Computed values

At the r²SCANh+SOC level, ordered Cd₀.₆Hg₀.₄S₀.₂Te₀.₈ [R3m, No. 160] shows a theoretical Eg of 0.41 eV.
At the DFT (LDA) level, cubic RbTaO₃ (lattice parameters set to KTaO₃ values) shows a theoretical Eg of 2.07 eV.
At the DD-r²SCANH+SOC level, Zn2Ga2O5 [R3m] (-3% biaxial strain in the (10-10) plane) shows a theoretical Eg of 4.18 eV.
Experimentally, unstrained ZnS (phase not stated) has a band gap of 3.54 eV (bulk). At the DFT-PBEsol level, ZnS [P3m1, No. 156] (+1% equibiaxial strain in (101̄0)) shows a theoretical Eg of 1.99 eV.